strontium hafnium platinum oxide Sr2HfPtO6 [Fm-3m], at 10 GPa by HSE06+BSE → 50th-percentile optical transition energy 7.648 eV
Mg2AsP7 [P1], -3% uniaxial strain along [001], other dimensions held by GGA-PBEsol → elastic strain energy 7.538 meV atom⁻¹, σ (uniaxial, tension positive) -4.096 GPa